Computed values

At the detailed balance with unit sticking on r2SCAN+rVV10//rev-vdW-DF2 level, adsorbed MoO<sub>2</sub>Cl<sub>2</sub> on Mo(111) (remark: the same calculation in rev-vdW-DF2 missed its lab check on binding energies; some starts fell apart, so it may be short-lived) shows a log10 of the desorption rate constant in s⁻¹ (200 °C) of -53.4, a log10 of the desorption rate constant in s⁻¹ (300 °C) of -40.9 and a log10 of the desorption rate constant in s⁻¹ (400 °C) of -32.1.